DFT results

DFT-r2SCAN predicts that a Ga atom (bonded to 4 O; 3.44 Å from the defect) at an O vacancy holding one H (charge -1; as H on metal; the missing O was bonded to 3 Ga; nearest metals Ga at 1.5 Å, Ga at 1.8 Å, Ga at 2.2 Å, Ga at 3.3 Å and Ga at 3.4 Å) in amorphous Ga2O3 (remark: such values missed their lab check; a learned potential made the glass; metals trap two of the electrons; the sign means little, as η is near 1) has a nuclear quadrupole coupling constant C_Q of ⁷¹Ga of -18.5 MHz and an asymmetry parameter η of the electric field gradient tensor of 0.94.
DFT-r2SCAN predicts that a Ga atom (bonded to 5 O; 3.94 Å from the defect) at an O vacancy (charge 0; the missing O was bonded to 3 Ga; nearest metals Ga at 1.6 Å, Ga at 2.0 Å, Ga at 2.1 Å, In at 3.3 Å and Ga at 3.4 Å) in amorphous InGaO_x (In/Ga = 1/2) (remark: such values missed their lab check; a learned potential made the glass; includes a lasting rearrangement of the glass) has a nuclear quadrupole coupling constant C_Q of ⁷¹Ga of -23.7 MHz and an asymmetry parameter η of the electric field gradient tensor of 0.56.
HSE06 on r2SCAN geometries gives a Ga atom (with a share of the trapped electrons; neighbours O at 1.84, 1.91 and 2.00 Å; nearest metal Ga at 2.52 Å; 1.21 Å from the defect) at an O vacancy (charge 0; the missing O was bonded to 2 Ga and 1 Zn; nearest metals Ga at 1.2 Å, Ga at 1.6 Å, Zn at 2.5 Å, Ga at 3.1 Å and Ga at 3.3 Å) in amorphous GaZnO_x (Ga/Zn = 5/1) (remark: such values missed their lab check; a learned potential made the glass; the sign means little, as η is near 1) a nuclear quadrupole coupling constant C_Q of ⁷¹Ga of 26.3 MHz and an asymmetry parameter η of the electric field gradient tensor of 0.90.
r2SCAN with semicore states predicts that a Ga atom (bonded to 5 O at 1.88 to 1.98 Å) (the higher in coupling of 2 such) in amorphous In-Ga oxide (In:Ga = 1:5) (defect-free, quenched sample 7) (remark: such values missed their lab check; a learned potential made the glass) has a nuclear quadrupole coupling constant C_Q of ⁷¹Ga of 20.5 MHz.